Computed values

HSE predicts that Ag4SiGeS2Te4 [Cm] (2 + 2 superlattice) has a mean Ge–neighbor distance (4 nearest neighbors) of 2.451 Å and a mean Si–neighbor distance (4 nearest neighbors) of 2.356 Å.